Simulation summary

DFT (PBE) predicts that LuCo4As2 (Pmn21) has a largest spin moment on one atom of 0.790 μB.
GW (G0W0@PBE) gives ScTaO4 (I-4m2) a computed smallest direct gap of 4.503 eV.
GFN1-xTB (tight binding) gives rock-salt InN (Fm-3m) a bulk modulus of 124 GPa. When it is measured, the bulk modulus is 163 GPa (rock-salt, high-pressure phase, zero-pressure value, energy-dispersive XRD).
DFT (PBE) gives a sheet of Hf2Se3S3 (remark: without LO-TO splitting) a highest zone-center phonon frequency of 512 cm⁻¹.